Calculated properties

formula  space group  theory  result
MgMn2As2  P-3m1  r²SCAN  average volume per atom 19.5 A^3/atom
perovskite CeSrO$_3$  -  r²SCAN  shear modulus of elasticity 54 GPa; Young's modulus 142 GPa